Computed values

| formula | symmetry | system | functional | remark | result |
|---|---|---|---|---|---|
| tetragonal Rh₂LaSiAs | I4mm, No. 107 | - | BLYP | - | volume 19.6 Å³/atom |
| trigonal PbCs₂Cl₆ | P3̄m1, No. 164 | - | HISS+SOC | - | computed band gap 3.42 eV |
| orthorhombic GaIn₅N₆ | C222, No. 21 | - | PBE0 | - | computed smallest direct gap 1.345 eV |
| tetragonal NbHf₃CN₃ | P4/mmm, No. 123 | - | DFT-PBEsol | - | elastic constant C33 616.8 GPa; elastic constant C44 133.6 GPa; Poisson's ratio (Hill average) 0.240; longitudinal speed of sound in a polycrystal 6.488 km/s; transverse speed of sound in a polycrystal 3.794 km/s; elastic Debye temperature 557.4 K |
| tetragonal SnInZn₂Pd₄ | P4/mmm, No. 123 | - | r²SCAN+SOC | - | volume 15.8 Å³/atom |
| monoclinic Ag₂Y₂Ba₂SeS₅ | Cm, No. 8 | in the unit cell of Ba₂La₂Ag₂SeS₅ | hybrid DFT (HSE06) | - | computed smallest direct gap 2.236 eV |
| tetragonal Al₃PtBa | I4mm, No. 107 | - | r²SCAN+SOC | - | volume 22.1 Å³/atom |
| tetragonal Ni₂MnMgC | P4/mmm, No. 123 | - | PET-OMat-S (machine-learned potential) | not the ground state | lowest optical phonon at the zone centre (negative if imaginary) 134.0 cm⁻¹ |
| trigonal AuGeAs | P3m1, No. 156 | - | PET-OMAD-S (machine-learned potential) | - | lowest optical phonon at the zone centre (negative if imaginary) 111.3 cm⁻¹ |
| Ca2PtAu | Amm2 | - | PET-OMat-S (machine-learned potential) | - | formation energy -0.87 eV/atom |
| tetragonal AlGa₂ScN₄ | I4̄, No. 82 | - | hybrid DFT (HSE06) | doubtful: it includes the strain energy of another functional's geometry | formation energy -1.03 eV/atom |
| Y2TaVO8 | I-4m2 | - | DFT-PBEsol | - | mean electron effective mass 1.50 m_e |
| rhombohedral PbCd₅SSe₅ | R3, No. 146 | in the unit cell of Cd₅HgSSe₅ | r²SCAN+SOC | doubtful: a control may not isolate what it is meant to, or may not be quite as described | computed smallest direct gap 1.599 eV |
| orthorhombic CuCoLaCa | Amm2, No. 38 | in the unit cell of CaLaIrCu | DFT-PBEsol | - | density of states within about 0.2 eV of the Fermi level 0.803 states/eV per atom; mean Fermi velocity 2.829 10⁵ m/s |
| tetragonal Ga₂CuAg | I4/mmm, No. 139 | - | DFT (r2SCAN) | - | density of states within about 0.2 eV of the Fermi level 0.309 states/eV per atom; mean Fermi velocity 11.05 10⁵ m/s; Drude plasma energy (mean over directions) 9.341 eV; Drude plasma energy (in the basal plane) 9.652 eV; Drude plasma energy (along c) 8.686 eV; resistivity times mean free path, ρλ (mean over directions) 7.324 10⁻¹⁶ Ω m² |
| tetragonal Al₂InNP₂ | I4̄m2, No. 119 | -4.5% [001] uniaxial strain, lateral dimensions fixed | DFT (LDA) | - | computed band gap 0.52 eV |
| rhombohedral Al₄CdAs₄S | R3m, No. 160 | - | mTASK | - | mean electron effective mass 0.34 m_e |
| tetragonal InO | I4/mmm, No. 139 | - | hybrid DFT (HSE06) | - | computed band gap 1.62 eV |
| monoclinic AlInCu₂S₂Se₂ | C2, No. 5 | - | PET-OMat-S (machine-learned potential) | without LO-TO splitting | highest zone-center phonon frequency 393 cm-1 |
| rhombohedral Ga₄InPAs₄ | R3m, No. 160 | at a pressure of 2 GPa | DFT (r2SCAN) | - | computed smallest direct gap 0.691 eV |
| tetragonal LiNaTe | P4₂/mmc, No. 131 | - | DFT (LDA) | - | hole mass (harmonic mean over directions) 0.549 m_e |
| tetragonal TaRb₂FrO₄ | I4̄2m, No. 121 | -1% biaxial strain parallel to (001) | MN15-L | - | computed band gap 3.30 eV |
| tetragonal Cu₂ScYO₂Te₂ | P4mm, No. 99 | - | DFT-PBEsol | - | volume 17.2 Å³/atom |
| cubic RhAu₃ | Pm3̄m, No. 221 | - | DFT (r2SCAN) | - | volume 16.5 Å³/atom |